Calculated properties

amorphous InGaZnO4 (cooled at 3 K/ps), Ga atom (with a share of the trapped electrons; neighbours O at 1.94, 1.98, 2.07 and 2.25 Å; nearest metal Zn at 2.53 Å; 1.91 Å from the defect) at an O vacancy holding one H (charge -1; as H on metal; the missing O was bonded to 1 In, 1 Ga and 2 Zn; nearest metals Zn at 1.3 Å, Ga at 1.9 Å, Zn at 1.9 Å, In at 2.6 Å and Ga at 3.2 Å) | r2SCAN ΔSCF (remark: not checked against measurements; a learned potential made the glass; it may ionize in a larger cell; metals trap two of the electrons, and in HSE06 such forms are almost never as stable as charge +1; without the cell's charged background, about 0.2 eV higher per unit of positive charge) | ΔEB(Ga 2p) with respect to the pristine-film Ga average: -0.56 eV